Simulation summary

Ru (P63/mmc), interstitial P (P_{i}) diffusion, in the fastest direction, along [001], under 1 bar each of PH3 and H2, as if the solution stayed dilute and no compound formed
functional: PBEsol + harmonic transition-state theory on rescaled r²SCAN geometries and vibrations
remark: not checked against measurements; the small cell strains the interstitial, raising its energy; the small cell strains the saddle, raising its energy
log₁₀ of the permeability Φ (atoms m⁻¹ s⁻¹) at 100 °C: -35.6
log₁₀ of the permeability Φ (atoms m⁻¹ s⁻¹) at 400 °C: -9.6
log₁₀ of the permeability Φ (atoms m⁻¹ s⁻¹) at 800 °C: 2.6

dissociative ionization of gaseous ClF by electron impact to form Cl⁺ + F + 2 e⁻
functional: PBE0-D3(BJ)//ωB97X-D3(BJ)
remark: not checked against measurements
thermodynamic threshold (T = 0 K): 15.52 eV

4H-SiC (P63mc), P on C's site, 4H polytype, quasi-cubic (k) C site, charge +1, no free-carrier scattering, 1e20 defects/cm³, averaged over directions
functional: HSE06 (partly with r²SCAN force constants) + T-matrix and Boltzmann transport
remark: the same calculation in r2SCAN missed its lab check on dopants that give free carriers; the defect's scattering is probably a little low
reduction in lattice thermal conductivity at room temperature: 34 %
1/κ_defective − 1/κ_pristine at room temperature: 1.1 m K/kW

W(NtBu)2(NMe2)2 adsorbed on bare bixbyite In2O3(111), coverage 0.56 per nm², intact
functional: r²SCAN+rVV10
shortest bond from adsorbate N to surface In: 2.31 Å
shortest bond from adsorbate W to surface O: 2.21 Å
largest change in W–N bond distance upon adsorption: 0.166 Å
largest change in C–N bond distance upon adsorption: 0.024 Å
largest change in C–H bond distance upon adsorption: -0.012 Å

dissociation of adsorbed MoNCl into adsorbed MoCl and N on Mo/N-terminated β-Mo2N(001)
functional: RPBE//rev-vdW-DF2
remark: the surface itself rearranges
E_a from the adsorbed reactant: 0.96 eV

diamond cubic Si (Fd-3m), vacancy (V_{Si}), net spin 1 μB at charge +1 and 0 μB at charge 0
functional: HISS
remark: the spin is unsure; a lower electronic state was found; may be wrong, to judge by measurements; from an extrapolated curve; such values missed their lab check
Franck–Condon relaxation energy in charge state +1 after a vertical transition from charge state 0: 0.60 eV
Huang–Rhys factor in charge state +1, starting from the geometry of charge state 0: 36

calcium-doped Hf0.5Zr0.5O2, antipolar orthorhombic phase (Pbca), 6.25% of cation sites doped, 3.12% of oxygen sites vacant as compensation, stress-free, one quasi-random Hf15Zr15Ca2O62 cell
functional: r²SCAN+rVV10
volume per cation site: 33.62 Å3

gas-phase dissociation B(NMe3)⁺ → B⁺ + NMe3
functional: ωB97M-V//ωB97X-D3(BJ)
remark: not checked against measurements
E_diss at 0 K: 4.10 eV

gaseous pyrazole
functional: binary-encounter-Bethe (BEB) theory on Hartree-Fock orbitals with an ωB97M-V threshold
remark: not checked against measurements
E(σ_max) for electron-impact ionization: 80 eV

hydroxylated m-ZrO2(-111) at a bridging OH coverage of 4.5 nm⁻², O atom (in C3H5O2; bonded to C, and to Zr of the surface) of reacted EtCOOH (split into C3H5O2 (on Zr) and H (on O)), coverage 0.75 per nm²
functional: HSE06 ΔSCF on r²SCAN+rVV10 geometries
remark: its lab check passed, but had no case like this; other products may be lower
binding energy E_b of the oxygen 1s level with respect to the vacuum level of the surface without adsorbates (calibrated to one measured line): 536.13 eV
O 1s chemical shift referenced to the substrate's own O 1s line: 1.50 eV

Al2O3(0001) (α phase, clean surface), C atom (bonded to H, 2 C and Pt; one of 3 alike) of intact adsorbed Pt(MeCp)Me3, coverage 0.73 per nm²
functional: r²SCAN ΔSCF on r²SCAN+rVV10 geometries
remark: its lab check passed, but had no case like this
binding energy E_b of the carbon 1s level with respect to the vacuum level of the surface without adsorbates (calibrated to one measured line): 290.15 eV

CuCl(110), reaction Cu(CH3COO)* → Cu vacancy + Cu(CH3COO)(g) at a top Cu atom (originally bonded to 3 Cl), 1.60 nm² cell
functional: r²SCAN+rVV10
remark: not checked against measurements; the whole slab distorted, so it may not be the real surface
etch product desorption energy: 3.51 eV

clean germanium (001) surface with a 2×1 reconstruction, reaction SiH4(g) → SiH3* + H* (dissociative adsorption) at neighbouring atoms of two dimers in one row (bare Ge and bare Ge), 2.56 nm² cell
functional: r²SCAN+rVV10
remark: not checked against measurements
energy of adsorption before reaction, with negative values for bound states: -0.37 eV
overall reaction energy, from the separated reactants to the product: -1.32 eV

gas-phase reaction AlMe2(OPh) → AlMe2 + OPh
functional: r²SCAN-D4//PBE0-D3(BJ)
remark: not checked against measurements
bond dissociation enthalpy at 298 K: 401.9 kJ mol⁻¹

reaction Ir(acac)* → Ir(CH3C(O)CC(CH3)O)* + H* on Ir(111), acac: acetylacetonate
functional: optB88-vdW//rev-vdW-DF2
remark: this method puts whole depositions too far uphill
reaction energy for separately adsorbed reactants and products: -0.10 eV

O at an interstitial site in amorphous In-Ga-Zn oxide (In:Ga:Zn = 1:4:1 at. ratio), charge -1, with O bonded to Ga at 1.96 Å, Zn at 1.98 Å, Ga at 2.04 Å, Ga at 2.11 Å
functional: r²SCAN
remark: a learned potential made the glass
Bader charge of that O: -1.31 e